When Be on In's site in bixbyite In2O3 (space group Ia-3) (charge +1, spin 1, on the In site with 6 O at a mean 2.19 Å, about C1 symmetry, nucleus: In with 6 O at 2.11 to 2.25 Å, 2.25 Å from the atom with the most spin) is calculated with HSE (remark: a lower, rearranged state exists; the isotropic part lacks core polarization), the A(¹¹⁵In) principal value (smallest in magnitude) is -29.6 MHz, the A(¹¹⁵In) principal value (second largest in magnitude) is -30.4 MHz and the A(¹¹⁵In) principal value (largest in magnitude) is -33.4 MHz.